First-principles data

When YSe3 in C2 is calculated with r2SCAN+rVV10, the nearest neighbours (Se–Se) is 2.33 Å and the nearest neighbours (Y–Se) is 2.84 Å. When CaGa2Te4 in I-4 is calculated with r2SCAN+rVV10, the elastic constant (C11) is 59.1 GPa, the elastic constant (C12) is 18.2 GPa, the elastic constant (C13) is 18.9 GPa, the elastic constant (C33) is 20.1 GPa, the elastic constant (C44) is 13.8 GPa and the elastic constant (C66) is 7.7 GPa. When ordered In0.6Ga0.4 in P4/mbm is calculated with r2SCAN, the elastic constant (C11) is 57.3 GPa, the elastic constant (C12) is 48.3 GPa, the elastic constant (C13) is 36.7 GPa, the elastic constant (C33) is 55.4 GPa, the elastic constant (C44) is 5.9 GPa and the elastic constant (C66) is 8.4 GPa. When Cd2NiPaO6 in C2/m is calculated with r2SCAN+U, the nearest neighbours (Ni–O) is 1.88 Å, the nearest neighbours (Pa–O) is 2.10 Å and the nearest neighbours (Cd–O) is 2.17 Å.